InCaNH2 [P-6m2] by TPSS (remark: doubtful: it includes the strain energy of another functional's geometry) → enthalpy of formation 0.10 eV/atom
In4Cu3Ag2Ni3 [P3m1] by PBEsol → enthalpy of formation 0.01 eV/atom
LaScAl2O6 [I-42m] by PBEsol → enthalpy of formation -3.27 eV/atom
Hg3CdSe2Te2 [Pm] by PBEsol → enthalpy of formation -0.24 eV/atom
MoSnS3Se [P3m1] by PBE+D3(BJ) → enthalpy of formation -0.45 eV/atom
Zn2GeSe3 [P3m1] by rev-vdW-DF2 → enthalpy of formation -0.42 eV/atom
CoNiRuTa [Pmmm] by PET-OMat-S (machine-learned potential) → enthalpy of formation -0.27 eV/atom
Sc2InGaO6 [P-3m1] by MACE-MPA-0+D3(BJ) (machine-learned potential) → enthalpy of formation -2.70 eV/atom